Relaxed structures from a DFT study of an ordered monolayer of the carboxylic acid C7HF5O2 (R-COOH → RCOO* + H*, R = pentafluorophenyl, H* on a surface anion) on bare monoclinic ZrO2(-111)

They can include metastable forms, forms that only their symmetry keeps from distorting, and reference structures, such as a clean host or a free molecule. Many lattices were held, and may come from another functional. Learned potentials proposed many of the starting structures, and made any amorphous part.

A slab (21 C, 15 F, 3 H, 54 O and 24 Zr atoms), relaxed in rev-vdW-DF2 with the first 24 atoms held:
117
Lattice="6.9894 11.1149 0 -5.6504 3.705 0 0 0 36" pbc="T T F"
O -3.968 3.232 1
O 2.352 6.937 1
O -0.619 7.852 1.446
O 5.701 11.557 1.446
O -1.214 4.237 1.537
O -0.545 11.647 1.537
Zr -2.443 2.347 1.899
O 2.582 4.364 1.926
Zr -1.773 9.757 1.899
O 3.251 11.774 1.926
O -3.85 5.732 2.142
O 2.47 9.437 2.142
Zr -1.819 6.304 2.155
Zr 4.501 10.009 2.155
Zr 0.657 3.833 2.431
Zr -5.062 4.058 2.428
Zr 1.258 7.763 2.428
Zr 1.326 11.243 2.431
O 0.226 5.848 2.948
O 0.895 13.258 2.948
O -0.562 2.257 3.149
O 0.108 9.667 3.149
O -3.377 3.098 3.498
O 2.943 6.803 3.498
O -1.888 6.667 4.143
O 4.435 10.365 4.144
O 1.051 3.909 4.523
O 1.716 11.315 4.535
O -5.397 4.027 4.749
O 0.917 7.716 4.756
Zr -0.109 5.777 5.072
Zr 0.56 13.19 5.077
O -1.396 4.169 5.223
Zr -0.267 2.316 5.327
O 4.921 7.87 5.254
Zr 0.4 9.715 5.326
Zr -3.359 3.583 5.497
Zr 2.959 7.249 5.516
O -2.221 1.736 5.595
O -1.552 9.123 5.579
Zr -2.838 7.552 5.788
Zr 3.493 11.267 5.785
O -3.846 5.596 6.111
O 2.471 9.265 6.098
O 1.645 5.67 6.317
O 2.338 13.114 6.302
O -1.131 6.614 6.666
O 5.222 10.364 6.658
O -0.212 2.779 7.382
O 0.386 10.15 7.401
O -3.035 3.655 7.675
O 3.302 7.233 7.727
O 3.088 11.157 7.894
O -3.117 7.528 7.959
Zr 2.145 9.16 8.212
Zr -4.175 5.477 8.261
O 0.844 7.58 8.404
Zr 1.957 5.776 8.527
Zr 2.741 13.177 8.469
O -5.402 3.888 8.59
O 0.04 5.153 8.722
Zr -1.127 6.933 8.709
Zr 5.193 10.724 8.708
O 0.782 12.594 8.705
O -2.22 1.607 8.998
Zr -1.308 3.567 8.978
Zr -0.524 11.113 8.993
O 3.908 9.13 9.243
O -2.393 5.416 9.358
O -1.656 9.085 9.531
O 0.459 2.695 9.932
O 1.094 9.965 9.907
H -1.647 8.976 10.507
O 1.74 6.241 10.684
H 1.459 10.313 10.74
O 2.894 13.506 10.677
H 0.354 2.217 10.776
O -0.4 6.976 10.834
O 5.492 10.437 10.904
O -2.035 3.235 11.098
O -0.277 11.875 11.189
C 0.727 6.683 11.331
C -3.096 2.632 11.431
C 5.471 9.37 11.597
F 2.717 11.223 12.186
F 0.018 0.392 12.842
C 0.891 6.868 12.804
F -0.362 8.91 12.774
C -3.2 2.15 12.85
F 2.181 4.864 13.032
C 5.591 9.575 13.087
C 3.162 12.052 13.162
C 0.307 7.959 13.464
C 1.612 5.956 13.587
F 4.115 7.757 13.569
C 6.344 10.629 13.629
F -2.13 4.103 13.718
C -2.712 2.907 13.925
C 4.938 8.734 13.999
C 3.004 11.616 14.472
F 2.399 10.436 14.732
C 0.435 8.141 14.837
C 1.741 6.114 14.964
C 6.474 10.81 15.004
C -2.854 2.486 15.249
C 5.041 8.908 15.379
F -0.118 9.212 15.44
F 0.234 0.708 15.492
C 3.489 12.395 15.522
C 1.155 7.213 15.591
F 2.43 5.215 15.692
C 5.825 9.944 15.885
F 4.356 8.113 16.221
F -2.395 3.242 16.26
F 3.338 11.977 16.791
F 1.286 7.382 16.915
F 5.937 10.126 17.209

A slab (21 C, 15 F, 3 H, 54 O and 24 Zr atoms), relaxed in rev-vdW-DF2 with the first 24 atoms held:
117
Lattice="-11.9703 0 0 -0.6695 -7.4099 0 0 0 36" pbc="T T F"
O -4.637 -4.178 1
O -10.288 -0.473 1
O -1.958 -6.968 1.446
O -7.608 -3.263 1.446
O -8.204 -6.878 1.537
O -1.884 -3.173 1.537
O -4.408 -6.751 1.926
Zr -3.112 -5.063 1.899
O -10.058 -3.046 1.926
Zr -8.762 -1.358 1.899
O -10.84 -5.383 2.142
O -4.52 -1.678 2.142
Zr -8.808 -4.81 2.155
Zr -2.488 -1.106 2.155
Zr -6.333 -7.282 2.431
Zr -12.051 -7.057 2.428
Zr -11.983 -3.577 2.431
Zr -5.731 -3.352 2.428
O -6.763 -5.267 2.948
O -0.444 -1.562 2.948
O -1.232 -5.153 3.149
O -6.882 -1.448 3.149
O -4.047 -4.312 3.498
O -9.697 -0.607 3.498
O -8.877 -4.44 4.14
O -2.558 -0.759 4.149
O -5.937 -7.217 4.527
O -11.6 -3.498 4.53
O -12.397 -7.098 4.744
O -6.065 -3.392 4.763
Zr -7.102 -5.337 5.077
Zr -0.782 -1.632 5.073
O -8.393 -6.941 5.216
Zr -0.941 -5.103 5.326
O -2.066 -3.252 5.272
Zr -6.59 -1.394 5.323
Zr -4.031 -3.869 5.524
Zr -9.684 -0.125 5.491
O -2.896 -5.701 5.565
O -8.541 -1.969 5.596
Zr -4.172 -7.268 5.795
Zr -9.826 -3.555 5.78
O -10.862 -5.527 6.09
O -4.494 -1.845 6.122
O -5.351 -5.448 6.312
O -10.973 -1.711 6.307
O -8.123 -4.476 6.66
O -1.767 -0.77 6.668
O -0.963 -4.709 7.424
O -6.531 -0.899 7.361
O -3.689 -3.913 7.724
O -9.36 -0.046 7.673
O -4.44 -7.282 7.947
O -10.232 -3.667 7.906
Zr -4.871 -1.952 8.221
Zr -11.154 -5.647 8.253
O -6.119 -3.526 8.434
O -12.434 -7.243 8.546
Zr -5.047 -5.358 8.527
Zr -10.567 -1.64 8.473
O -6.956 -5.954 8.716
Zr -8.152 -4.105 8.701
O -0.571 -2.233 8.726
Zr -1.764 -0.462 8.721
Zr -1.882 -3.747 8.996
O -8.557 -2.095 9.008
Zr -7.629 -0.105 8.968
O -3.08 -2.013 9.203
O -9.397 -5.673 9.362
O -2.98 -5.744 9.557
O -12.203 -4.812 9.925
O -5.868 -1.036 9.899
H -3.01 -5.866 10.531
O -10.414 -1.138 10.63
O -5.287 -5.009 10.705
H -11.856 -4.543 10.794
H -5.955 -1.399 10.8
O -7.387 -4.146 10.858
O -1.593 -0.745 10.943
O -8.327 -0.386 11.093
O -1.742 -3.009 11.181
C -6.322 -4.61 11.347
C -9.444 -0.885 11.419
C -1.716 -1.817 11.624
F -10.617 -3.338 12.316
F -5.625 -7.014 12.754
C -6.237 -4.707 12.844
C -9.66 -1.214 12.866
F -1.216 -7.03 13.128
F -6.784 -2.4 13.085
C -1.835 -1.65 13.113
C -10.256 -2.422 13.247
F -3.177 -3.631 13.351
C -5.885 -5.9 13.479
F -9.378 -6.556 13.59
C -6.505 -3.602 13.652
C -1.254 -0.563 13.788
C -2.532 -2.579 13.904
C -9.275 -0.337 13.885
C -10.467 -2.749 14.583
C -5.819 -5.997 14.866
F -11.042 -3.921 14.921
C -6.436 -3.67 15.039
C -9.491 -0.634 15.229
C -1.336 -0.422 15.172
C -2.639 -2.444 15.285
F -5.493 -7.168 15.456
C -10.089 -1.846 15.578
C -6.091 -4.876 15.65
F -1.401 -6.794 15.786
F -6.673 -2.575 15.792
C -2.033 -1.364 15.926
F -3.338 -3.344 16.007
F -9.802 -7.17 16.188
F -10.307 -2.144 16.87
F -6.003 -4.951 16.987
F -2.129 -1.23 17.256

A slab (21 C, 15 F, 3 H, 54 O and 24 Zr atoms), relaxed in rev-vdW-DF2 with the first 24 atoms held:
117
Lattice="6.9894 11.1149 0 -5.6504 3.705 0 0 0 36" pbc="T T F"
O -3.968 3.232 1
O 2.352 6.937 1
O -0.619 7.852 1.446
O 5.701 11.557 1.446
O -1.214 4.237 1.537
O -0.545 11.647 1.537
Zr -2.443 2.347 1.899
O 2.582 4.364 1.926
Zr -1.773 9.757 1.899
O 3.251 11.774 1.926
O -3.85 5.732 2.142
O 2.47 9.437 2.142
Zr -1.819 6.304 2.155
Zr 4.501 10.009 2.155
Zr 0.657 3.833 2.431
Zr -5.062 4.058 2.428
Zr 1.258 7.763 2.428
Zr 1.326 11.243 2.431
O 0.226 5.848 2.948
O 0.895 13.258 2.948
O -0.562 2.257 3.149
O 0.108 9.667 3.149
O -3.377 3.098 3.498
O 2.943 6.803 3.498
O -1.885 6.684 4.139
O 4.435 10.365 4.156
O 1.048 3.917 4.52
O 1.725 11.309 4.535
O 0.922 7.722 4.74
O -5.399 4.016 4.766
Zr -0.118 5.777 5.069
Zr 0.56 13.188 5.09
O -1.406 4.173 5.209
O 4.922 7.868 5.241
Zr -0.267 2.317 5.322
Zr 0.407 9.709 5.296
Zr -3.362 3.58 5.51
Zr 2.958 7.256 5.506
O -2.222 1.728 5.599
O -1.547 9.134 5.59
Zr -2.846 7.562 5.786
Zr 3.508 11.25 5.811
O -3.841 5.608 6.099
O 2.47 9.261 6.118
O 1.642 5.691 6.312
O 2.333 13.082 6.323
O -1.132 6.632 6.653
O 5.216 10.327 6.703
O -0.206 2.811 7.349
O 0.412 10.184 7.367
O -3.056 3.671 7.668
O 3.309 7.257 7.709
O -3.119 7.563 7.956
O 3.084 11.121 7.952
Zr 2.195 9.163 8.244
Zr -4.194 5.497 8.266
O 0.848 7.624 8.396
Zr 1.933 5.801 8.534
Zr 2.74 13.173 8.479
O -5.4 3.875 8.582
O 0.036 5.182 8.702
Zr -1.141 6.955 8.692
Zr 5.206 10.731 8.794
O 0.783 12.587 8.847
O -2.215 1.629 8.898
Zr -0.516 11.07 8.888
Zr -1.307 3.577 8.962
O -2.389 5.449 9.321
O 3.933 9.072 9.363
O -1.663 9.144 9.522
O 0.411 2.678 9.899
O 1.061 9.996 9.948
H -1.637 8.997 10.493
H 1.568 10.47 10.635
H 0.309 2.068 10.699
O 1.689 6.267 10.695
O 2.872 13.264 10.704
O -0.426 7.053 10.782
O 5.528 10.866 10.926
O -2.182 3.284 10.981
C 0.684 6.757 11.322
C -3.134 2.569 11.405
F 0.008 11.988 11.734
O 0.217 0.922 11.899
C 6.367 11.116 11.868
F 2.974 11.11 12.407
C -3.089 2.173 12.847
F 3.203 6.813 12.771
C 0.806 7.006 12.787
C 0.291 12.538 12.941
F -1.572 7.291 13.077
C 6.287 10.185 13.063
C 3.482 12.022 13.275
C 2.05 7.02 13.445
F -2.166 4.28 13.505
C -0.327 7.27 13.587
C -2.574 3.04 13.825
F 0.096 10.342 13.836
C 0.3 11.662 14.023
C 6.61 10.624 14.356
F -0.026 0.792 14.588
C 3.596 11.62 14.601
C 2.165 7.278 14.806
C -0.225 7.528 14.951
F 3.222 10.372 14.97
C -2.491 2.667 15.165
C 0.581 12.143 15.299
F 3.374 7.289 15.404
C 0.907 13.488 15.465
C 1.025 7.539 15.564
C 4.098 12.504 15.554
F -1.328 7.794 15.674
F -2.008 3.523 16.082
F 0.589 11.307 16.349
F 1.209 13.957 16.692
F 4.201 12.12 16.836
F 1.136 7.812 16.871

A slab (7 C, 5 F, 1 H, 26 O and 12 Zr atoms), relaxed in rev-vdW-DF2 with the first 12 atoms held:
51
Lattice="6.3199 3.705 0 -5.6504 3.705 0 0 0 36" pbc="T T F"
O -3.968 3.232 1
O 5.032 4.147 1.446
O -1.214 4.237 1.537
Zr -2.443 2.347 1.899
O 2.582 4.364 1.926
O 1.8 2.027 2.142
Zr 3.832 2.599 2.155
Zr 0.589 0.353 2.428
Zr 0.657 3.833 2.431
O 0.226 5.848 2.948
O -0.562 2.257 3.149
O -3.377 3.098 3.498
O 3.77 2.975 4.149
O 1.05 3.913 4.527
O 0.247 0.311 4.749
Zr -0.118 5.781 5.091
O -1.406 4.17 5.21
Zr -0.266 2.31 5.301
Zr -3.367 3.57 5.5
O -2.216 1.73 5.61
Zr 2.822 3.851 5.801
O 1.797 1.885 6.09
O 1.661 5.681 6.315
O 4.523 2.915 6.7
O -0.222 2.82 7.348
O -3.022 3.658 7.66
O 2.457 3.759 7.954
Zr 1.52 1.779 8.232
O 0.204 0.219 8.384
Zr 2.028 5.78 8.5
Zr 4.542 3.325 8.772
O 0.089 5.165 8.812
Zr -1.265 3.583 8.883
O -2.273 1.68 9.177
O -2.382 5.409 9.393
O 0.396 2.612 9.954
H 0.931 3.164 10.555
O 1.881 6.372 10.594
O 5.415 3.418 10.862
C 0.984 7.07 11.193
F -2.5 3.736 11.87
C 0.815 0.53 12.305
C -3.454 4.448 12.513
F -1.395 1.182 12.985
C -0.061 1.319 13.076
C 2.673 1.714 13.391
F -1.653 5.601 13.549
C 0.403 2.283 13.968
C 1.773 2.492 14.118
F -0.467 3.016 14.691
F 2.224 3.419 14.977

A slab (7 C, 5 F, 1 H, 26 O and 12 Zr atoms), relaxed in rev-vdW-DF2 with the first 12 atoms held:
51
Lattice="6.3199 3.705 0 -5.6504 3.705 0 0 0 36" pbc="T T F"
O -3.968 3.232 1
O 5.032 4.147 1.446
O -1.214 4.237 1.537
Zr -2.443 2.347 1.899
O 2.582 4.364 1.926
O 1.8 2.027 2.142
Zr 3.832 2.599 2.155
Zr 0.589 0.353 2.428
Zr 0.657 3.833 2.431
O 0.226 5.848 2.948
O -0.562 2.257 3.149
O -3.377 3.098 3.498
O 3.771 2.969 4.139
O 1.047 3.918 4.524
O 0.243 0.314 4.753
Zr -0.101 5.779 5.059
O -1.399 4.166 5.213
Zr -0.275 2.315 5.342
Zr -3.361 3.576 5.513
O -2.218 1.723 5.62
Zr 2.795 3.86 5.77
O 1.8 1.88 6.082
O 1.657 5.698 6.315
O 4.516 2.896 6.651
O -0.217 2.826 7.397
O -2.985 3.653 7.7
O 2.439 3.772 7.879
Zr 1.513 1.784 8.235
O 0.217 0.191 8.352
Zr 2.072 5.772 8.509
Zr 4.555 3.326 8.616
Zr -1.255 3.614 9.022
O 0.139 5.215 9.005
O -2.229 1.577 9.121
O -2.356 5.498 9.328
O 0.452 2.575 9.944
O -4.117 2.943 10.527
H 0.894 2.972 10.715
O -2.031 3.538 11.139
C -3.287 3.508 11.317
F 5.81 3.639 11.889
C -3.892 4.276 12.452
C 0.357 0.672 12.612
F -1.763 5.068 13.247
C -3.108 5.09 13.295
C -0.222 1.548 13.527
F -1.562 1.616 13.653
C 1.974 2.267 14.211
C 0.588 2.355 14.324
F 2.758 3.035 14.993
F 0.035 3.202 15.206

A slab (7 C, 5 F, 1 H, 26 O and 12 Zr atoms), relaxed in rev-vdW-DF2 with the first 12 atoms held:
51
Lattice="6.3199 3.705 0 -5.6504 3.705 0 0 0 36" pbc="T T F"
O -3.968 3.232 1
O 5.032 4.147 1.446
O -1.214 4.237 1.537
Zr -2.443 2.347 1.899
O 2.582 4.364 1.926
O 1.8 2.027 2.142
Zr 3.832 2.599 2.155
Zr 0.589 0.353 2.428
Zr 0.657 3.833 2.431
O 0.226 5.848 2.948
O -0.562 2.257 3.149
O -3.377 3.098 3.498
O 3.772 2.973 4.137
O 1.047 3.92 4.523
O 0.243 0.315 4.751
Zr -0.101 5.781 5.058
O -1.4 4.168 5.204
Zr -0.275 2.318 5.342
Zr -3.362 3.581 5.513
O -2.215 1.726 5.63
Zr 2.794 3.862 5.769
O 1.796 1.884 6.082
O 1.658 5.701 6.317
O 4.51 2.89 6.646
O -0.203 2.856 7.398
O -2.984 3.661 7.692
O 2.446 3.776 7.876
Zr 1.518 1.786 8.244
O 0.21 0.198 8.325
Zr 2.068 5.781 8.505
Zr 4.55 3.331 8.608
Zr -1.252 3.621 9.011
O 0.141 5.239 9.001
O -2.237 1.582 9.135
O -2.349 5.493 9.333
O 0.464 2.614 9.915
O -4.062 3.093 10.479
H 0.532 2.408 10.862
O -1.955 3.508 11.169
C -3.214 3.534 11.326
F 5.905 3.549 12.012
C -3.8 4.242 12.512
C 0.453 0.599 12.719
F -1.666 5.052 13.274
C -3.009 5.04 13.363
C -0.12 1.442 13.669
F -1.457 1.483 13.827
C 2.081 2.173 14.326
C 0.697 2.236 14.473
F 2.871 2.929 15.112
F 0.151 3.045 15.394

A slab (7 C, 5 F, 1 H, 26 O and 12 Zr atoms), relaxed in rev-vdW-DF2 with the first 12 atoms held:
51
Lattice="6.3199 3.705 0 -5.6504 3.705 0 0 0 36" pbc="T T F"
O -3.968 3.232 1
O 5.032 4.147 1.446
O -1.214 4.237 1.537
Zr -2.443 2.347 1.899
O 2.582 4.364 1.926
O 1.8 2.027 2.142
Zr 3.832 2.599 2.155
Zr 0.589 0.353 2.428
Zr 0.657 3.833 2.431
O 0.226 5.848 2.948
O -0.562 2.257 3.149
O -3.377 3.098 3.498
O 3.771 2.977 4.15
O 1.051 3.912 4.524
O 0.247 0.309 4.751
Zr -0.117 5.779 5.091
O -1.408 4.174 5.209
Zr -0.266 2.309 5.298
Zr -3.368 3.57 5.503
O -2.216 1.731 5.613
Zr 2.82 3.851 5.801
O 1.8 1.882 6.094
O 1.659 5.678 6.316
O 4.527 2.925 6.704
O -0.206 2.84 7.328
O -3.034 3.657 7.665
O 2.453 3.753 7.953
Zr 1.51 1.789 8.244
O 0.217 0.206 8.416
Zr 2.031 5.765 8.508
Zr 4.539 3.317 8.769
O 0.082 5.166 8.797
Zr -1.266 3.6 8.861
O -2.267 1.671 9.169
O -2.384 5.415 9.395
O 0.309 2.584 9.95
H -0.111 1.843 10.438
O 1.88 6.26 10.625
O 5.492 3.51 10.88
C 1.049 7.022 11.226
F -2.4 3.605 11.754
C -4.694 4.145 12.337
C -3.299 4.32 12.473
F -1.196 1.127 13.151
C 0.146 1.233 13.173
C -2.75 5.255 13.345
F -1.415 5.402 13.433
C 0.681 2.166 14.057
C 2.063 2.335 14.135
F -0.129 2.907 14.838
F 2.584 3.238 14.98
